DFT results

Calculations on ordered Sc₀.₅In₀.₅N in R3̄m, rhombohedral (-2% isotropic strain within the (0001) plane) with PBEsol yield an E_strained − E_unstrained of 14.04 meV/atom and a mean in-plane stress σ∥ (positive = tensile) of -9.511 GPa.
Calculations on RbAlO2 in Fd-3m (+0.8% biaxial strain in the (001) plane) with HSE06@PBE yield a calculated E_gap of 5.07 eV.